First-principles data

calcium lanthanum silver fluoride (Ca2LaAgF8) (space group #139) by r2SCAN+rVV10 -> computed bandgap 3.91 eV
cesium bismuth manganese chloride (CsBiMnCl6) (space group #149) by r2SCAN+rVV10 -> computed bandgap 3.56 eV
Ag2HgSnTe4 (space group I-4) by r2SCANh -> computed bandgap 0.56 eV
SnSb2Te4 (space group #166) by HSE06 -> computed bandgap 0.25 eV
cesium samarium copper selenide (CsSm2CuSe4) (space group #63) by HSE06 (remark: 4f levels left out) -> computed bandgap 1.62 eV
α-Ag3VO4 by HSE06 -> computed bandgap 2.04 eV
manganese molybdenum nitride (MnMoN2) (space group #57) by r2SCAN -> computed bandgap 0.62 eV
Pd2SbPo (space group P-6m2) by r2SCAN+rVV10 -> computed bandgap 0.00 eV